Calculated properties

A neutral Si vacancy defect in La1 Si1 Zn1 in I41md (30-atom cell) was studied in BEEF-vdW, where its density of states within about 0.4 eV of the Fermi level equals 0.667 states/eV per atom.

Hf substituting for Y (next to 6 S) in Y6Se2S3 in C2/m (1 in 18) was studied in r2SCAN+SOC, where its density of states within about 0.4 eV of the Fermi level equals 0.594 states/eV per atom.

Within r2SCAN+rVV10, a neutral Se vacancy defect (site 2 of 2) in Cr2 Ge1 Mn1 Se6 in R3 (30-atom cell) is found to have a density of states within about 0.4 eV of the Fermi level of 0.342 states/eV per atom, a spin polarisation near the Fermi level of 55.96 %, a net spin moment of the cell of 30.1 μB and a largest spin moment on one atom of 4.138 μB.

Within hybrid DFT (HSE06), a neutral vanadium vacancy defect (site 3 of 4) in Ta3 V8 Zr1 in P3m1 (36-atom cell) is found to have a density of states within about 0.4 eV of the Fermi level of 0.818 states/eV per atom.

CsF2 in I4/mmm was studied in HSE12s+SOC, where its density of states within about 0.4 eV of the Fermi level equals 0.395 states/eV per atom.

Ga incorporated on the Al sublattice in Al1 Cr1 Mn2 in P4/mmm (12.5% Ga) was studied in DFT (PBEsol), where its density of states within about 0.4 eV of the Fermi level equals 0.909 states/eV per atom, its spin polarisation near the Fermi level equals -41.26 %, its net spin moment of the cell equals 6.588 μB and its largest spin moment on one atom equals 0.720 μB.

K incorporated on the Mo sublattice (site 2 of 2) in delta3-molybdenum mononitride (1 in 16) was studied in DFT-LDA (remark: doubtful: the cells may differ in a second way, such as a distortion that only some of them made, so their differences needn't come from the stated change), where its density of states within about 0.4 eV of the Fermi level equals 0.397 states/eV per atom.

Within r2SCAN+SOC, Ti5Sn3 in P63/mcm is found to have a density of states within about 0.4 eV of the Fermi level of 0.839 states/eV per atom.

Within DFT (PBEsol), Co8 Fe1 Ni3 in P-31m is found to have a density of states within about 0.4 eV of the Fermi level of 1.087 states/eV per atom, a spin polarisation near the Fermi level of -57.25 % and a largest spin moment on one atom of 2.451 μB.

Neutral antisite Te on the Ti sublattice in Hf2 Te6 Ti1 in R-3 (36-atom cell) was studied in HSE06+D3(BJ), where its density of states within about 0.4 eV of the Fermi level equals 0.209 states/eV per atom.

Within r2SCAN+SOC, Co5 Nb1 Ru1 W1 in Pmm2 is found to have a density of states within about 0.4 eV of the Fermi level of 0.802 states/eV per atom.

Within DFT (r2SCAN), Al1 Mg1 Pt1 Rh1 in F-43m is found to have a density of states within about 0.4 eV of the Fermi level of 0.382 states/eV per atom.

A neutral Fr interstitial in F6 Fr2 W1 in Fm-3m (36-atom cell) was studied in DFT (PBEsol) (remark: doubtful: the average over energy may be far from the value at the Fermi level itself, and can even change the other way), where its density of states within about 0.4 eV of the Fermi level equals 0.906 states/eV per atom.

A neutral Cu vacancy defect in Ag1 Cu1 La1 Zn3 in P-6m2 (36-atom cell) was studied in r2SCAN+SOC, where its density of states within about 0.4 eV of the Fermi level equals 0.487 states/eV per atom.

Within r2SCAN-L, Ag5 Pt1 in Pm is found to have a density of states within about 0.4 eV of the Fermi level of 0.302 states/eV per atom.

A neutral W vacancy defect in Ir1 Mo1 Rh1 W1 in Pmmm (32-atom cell) was studied in DFT (PBEsol), where its density of states within about 0.4 eV of the Fermi level equals 0.706 states/eV per atom.

S incorporated on the N sublattice (site 2 of 2) in zeta-Ti4N3 (1 in 12) was studied in DFT-LDA (remark: doubtful: the average over energy may be far from the value at the Fermi level itself, and can even change the other way), where its density of states within about 0.4 eV of the Fermi level equals 0.498 states/eV per atom.

Al incorporated on the Si sublattice (5-fold site) in Co1 Gd1 Si3 in I4mm (1 in 15) was studied in DFT (PBEsol), where its density of states within about 0.4 eV of the Fermi level equals 0.367 states/eV per atom, its spin polarisation near the Fermi level equals -15.07 %, its net spin moment of the cell equals 34.31 μB and its largest spin moment on one atom equals 6.923 μB.

Within hybrid DFT (HSE06), Mg incorporated on the Ir sublattice in Ge4 Ir1 in P3121 (1 in 6) is found to have a density of states within about 0.4 eV of the Fermi level of 0.234 states/eV per atom.

Within DFT-LDA, a neutral Ni-on-Hf antisite in HfRuNiSi2 in I-4m2 (25-atom cell) is found to have a density of states within about 0.4 eV of the Fermi level of 0.478 states/eV per atom.

Within DFT-LDA, a neutral Rh vacancy in MgRh2Ga4 in P42/mnm (28-atom cell) is found to have a density of states within about 0.4 eV of the Fermi level of 0.385 states/eV per atom.

A neutral Nb vacancy (site 6 of 7) in Nb13W3 in Amm2 (32-atom cell) was studied in hybrid DFT (HSE06), where its density of states within about 0.4 eV of the Fermi level equals 0.917 states/eV per atom.

A neutral Sr vacancy defect (8-fold site) in Al1 Mg3 Sr4 in P4/mmm (32-atom cell) was studied in DFT (PBEsol), where its density of states within about 0.4 eV of the Fermi level equals 0.817 states/eV per atom.

Within r2SCAN+rVV10, Rh4Pd in Immm is found to have a density of states within about 0.4 eV of the Fermi level of 1.439 states/eV per atom.

Pb substituting for Zr (site 1 of 3) in Zr5P2Se4 in C2/m (1 in 15) was studied in rVV10, where its density of states within about 0.4 eV of the Fermi level equals 0.459 states/eV per atom.

Within DFT (PBEsol), a neutral Pb vacancy (site 2 of 2) in TaFe2Pb3O9 in P-3m1 (30-atom cell) is found to have a density of states within about 0.4 eV of the Fermi level of 0.259 states/eV per atom, a spin polarisation near the Fermi level of -4.10 %, a net spin moment of the cell of 14.76 μB and a largest spin moment on one atom of 2.931 μB.

Within HSE03, Nb incorporated on the Ta sublattice (site 2 of 4) in C2 N3 Ta4 W1 in P3m1 (1 in 16) is found to have a density of states within about 0.4 eV of the Fermi level of 0.241 states/eV per atom.

A neutral Sb-on-In antisite (next to 1 As and 3 N) in In4NAs2Sb in R3m (32-atom cell) was studied in r2SCAN+SOC, where its density of states within about 0.4 eV of the Fermi level equals 0.138 states/eV per atom.

Ga incorporated on the Sn sublattice in Mo6 Se8 Sn1 in R-3 (1 in 4) was studied in DFT (PBEsol), where its density of states within about 0.4 eV of the Fermi level equals 0.513 states/eV per atom.

A neutral Ni vacancy defect in La1 N1 Ni1 Si1 in P4/nmm (32-atom cell) was studied in r2SCAN+rVV10, where its density of states within about 0.4 eV of the Fermi level equals 0.405 states/eV per atom.

Al2 Cu4 Mn1 Zn1 in P4/mmm was studied in optPBE-vdW, where its density of states within about 0.4 eV of the Fermi level equals 0.380 states/eV per atom, its spin polarisation near the Fermi level equals -18.30 % and its largest spin moment on one atom equals 3.056 μB.

As measured, CdTe (F-43m) has a shear modulus of 14.2 GPa and a Young's modulus of 38 GPa (polycrystal, 298 K). rock-salt CdTe in Fm-3m was studied in DFT (r2SCAN), where its density of states within about 0.4 eV of the Fermi level equals 0.460 states/eV per atom, its shear modulus (Hill average) equals 22.49 GPa, its Young's modulus (Hill average) equals 59.24 GPa, its elastic constant C11 equals 91.45 GPa, its elastic constant C12 equals 35.17 GPa and its elastic constant C44 equals 19.36 GPa.